Computed values

formula, space group, case, functional, remark, total magnetic moment per atom [μ_B/atom]
FeCo2Pt2Pd3, I4mm, 1 + 1 superlattice, PBEsol, doubtful, 1.01